DFT results

According to PBEsol, La$_5$Sn$_2$Ge (space group No. 55) has an energy of formation of -0.71 eV per atom.
At the HSE06 level, a (001) surface slab of PdIn (~10 Å thick, outermost In replaced by Al) shows a density of states within about 0.2 eV of the Fermi level of 0.223 states/eV per atom.
According to PET-OMat-S (machine-learned potential), substitutional W on the Ti site (W$_{Ti}$) in TiRh$_2$Sn (space group No. 139) (substituted fraction x = 1/8) has a substitution energy of 2.65 eV.
According to HSE06, a (101) slab of WMo$_6$ (space group No. 139) (t$_{film}$ = 9.3 Å) (remark: doubtful: it includes the strain energy of another functional's geometry) has a surface energy of 3.74 J/m².
According to PBEsol, FeCo$_9$ (space group No. 187) has a bulk modulus of 230 GPa.
According to HISS+SOC, a (100) slab of ordered In$_{0.2}$Ga$_{0.8}$Sb (space group No. 82) (t$_{film}$ = 19.6 Å) has an electron affinity of 3.85 eV.
According to PBEsol, BaSr$_2$Cd$_6$N$_6$ (space group No. 162) has an energy of mixing from SrCd2N2 and BaCd2N2 in the P-3m1 structure of 7.631 meV/atom.
According to LDA, a (100) slab of RuCoNi (space group No. 12) (t$_{film}$ = 20.9 Å) has a work function of 4.51 eV.